[PET-MAD] RuRhP(001) [Pnma, No. 62]: MLIP transition-state energy for H2O dissociation on MLIP-relaxed structures = -0.18 eV, machine learning force field (MLFF) energy of nondissociative H2O adsorption at MLFF-relaxed geometries = -0.71 eV, E_ads(dissociated H2O, adjacent fragments, MLIP//MLIP) = -1.03 eV
[PET-MAD] titanium diphosphide(210) [Pnma, No. 62]: MLIP transition-state energy for H2O dissociation on MLIP-relaxed structures = -0.36 eV, machine learning force field (MLFF) energy of nondissociative H2O adsorption at MLFF-relaxed geometries = -0.93 eV, E_ads(dissociated H2O, adjacent fragments, MLIP//MLIP) = -1.25 eV
[PET-MAD] IrZnSn(111) [F-43m, No. 216]: MLIP transition-state energy for H2O dissociation on MLIP-relaxed structures = 0.31 eV, machine learning force field (MLFF) energy of nondissociative H2O adsorption at MLFF-relaxed geometries = -0.34 eV, E_ads(dissociated H2O, adjacent fragments, MLIP//MLIP) = -0.43 eV
[PET-MAD] PtSnSb(100) [P213, No. 198]: MLIP transition-state energy for H2O dissociation on MLIP-relaxed structures = 0.36 eV, machine learning force field (MLFF) energy of nondissociative H2O adsorption at MLFF-relaxed geometries = -0.47 eV, E_ads(dissociated H2O, adjacent fragments, MLIP//MLIP) = -0.20 eV
[PET-MAD] Pt5Au(001) [P4/mmm, No. 123]: MLIP transition-state energy for H2O dissociation on MLIP-relaxed structures = 0.48 eV, machine learning force field (MLFF) energy of nondissociative H2O adsorption at MLFF-relaxed geometries = -0.34 eV, E_ads(dissociated H2O, adjacent fragments, MLIP//MLIP) = -0.32 eV